Computed values

Q: What does DFT (PBEsol) give for Co2N in P-31m?
A: The density of states within about 0.2 eV of the Fermi level is 0.991 states/eV per atom.